InSr4Zn3 (space group Pmm2) | DFT-r2SCAN | bulk modulus: 27 GPa
CmB4O8 (space group C2/c) | DFT-r2SCAN | formation energy E_f calculated with spin–orbit coupling (SOC): -2.654 eV atom⁻¹ | Fermi-level density of states g(EF) in the presence of SOC: 0.28 per eV per atom
LaNi2Al5 (space group Immm) | DFT-r2SCAN (remark: metallic, and in good metals electrons carry most of the heat) | κe (Wiedemann–Franz, 300 K): 64 W m-1 K-1 | B/G: 1.52 | longitudinal sound velocity: 6.32 km s⁻¹ | transverse sound velocity: 3.74 km s⁻¹ | average speed of sound: 4.14 km s⁻¹ | Debye temperature: 480 K | minimum lattice thermal conductivity: 1.2 W m-1 K-1
ClI2OTa (space group C2/m) | r2SCAN+rVV10 shifted to the HSE06 gap | refractive index along a* (λ = 589 nm): 2.55 | refractive index along the b axis at 589 nm: 2.59 | n (E ∥ c, λ = 589 nm): 3.13
Y3Zn (space group Cmcm) | DFT-r2SCAN | free-carrier plasma frequency: 1.94 eV | r.m.s. Fermi speed: 2.26 ×10⁵ m/s | ρ0 × λ: 34.0 ×10⁻¹⁶ Ω m² | lowest plasma frequency ωp: 1.18 eV | largest principal value of ωp: 2.78 eV | ρ0λ along the best axis: 17.9 ×10⁻¹⁶ Ω m²
HNa3O (space group P21/m) | DFT-r2SCAN | r²SCAN energy gap without spin-orbit interaction: 2.67 eV
Ca5Al2Si2N8 (space group Pbcn) | r2SCAN shifted to the HSE06 gap | long-wavelength index of refraction: 2.12 | clamped-ion dielectric permittivity ε(∞): 4.50 | refractive index at 589 nm: 2.18 | birefringence Δn at long wavelengths: 0.028 | Δn(589 nm): 0.038 | Abbe number (νd): 25
CaGe2HfO7 (space group C2) | DFT-r2SCAN | n-type DOS effective mass: 0.46 m_0 | effective density of states in the conduction band at 300 K: 7.9e+18 per cm³ | energy offset of the second conduction band from the first: 1.41 eV | mh: 3.1 m_0 | density of states effective mass of holes: 4.3 m_0 | NV (300 K): 2.2e+20 per cm³
F6In3V (space group Pnnm) | r2SCAN+U | hydrostatic pressure coefficient of the energy gap: -106 meV/GPa | calculated bandgap volume deformation potential αV: 2.59 eV | calculated volume deformation potential of the minimum direct band gap: 2.67 eV | logarithmic derivative of the magnetic moment with respect to volume: 0.01 | bulk modulus (K): 24.5 GPa
Pt3Sn2Ge2 (space group C2/m) | DFT-r2SCAN | Im ε_inter at ħω = 3 eV: 12 | Im ε_inter at ħω = 5 eV: 7.9
K3La2PrS6 (space group C2/m) | r2SCAN+rVV10 shifted to the HSE06 gap | long-wavelength index of refraction: 2.15 | clamped-ion dielectric permittivity ε(∞): 4.61 | refractive index at 589 nm: 2.25 | birefringence Δn at long wavelengths: 0.118 | Δn(589 nm): 0.146 | Abbe number (νd): 14
SnP4O11 (space group Cmce), 119Sn Mössbauer spectrum | DFT-r2SCAN | Sn isomer shift relative to CaSnO3 or SnO2: 4.18 mm/s | QS(Sn): 0.91 mm/s | EFG tensor eigenvalue Vzz for Sn: -10.9 ×10²¹ V/m² | EFG asymmetry parameter η at the Sn site: 0.07